Computed values

| Crystal | Case | Theory | Remark | Hf 4f7/2 core-level binding energy (CLBE, from the surface's pre-adsorption vacuum level, aligned to one measured peak) [eV] |
|---|---|---|---|---|
| hydroxylated monoclinic HfO2(001), with 7.6 bridging OH per nm² | surface Hf atom (bonded to 6 O, and to Cl of the adsorbate; 1.1 Å below the adsorbate-free surface's top heavy atom) beside intact adsorbed MoO2Cl2, coverage 0.95 per nm² | PBEsol ΔSCF on r2SCAN+rVV10 geometries | its lab check passed, but had no case like this; its calibration, in a metal, may not carry over; less sure for a transition metal in a compound | 20.95 |